Calculated properties

* CaHgTi2O6 (P42/nmc), gap: G0W0, wavelength: 633, pitch: 285, height: 316: r2SCAN with the gap of G0W0@r2SCAN, with independent particles refractive index n of the film at 633 nm 2.47, film k at 633 nm 0.00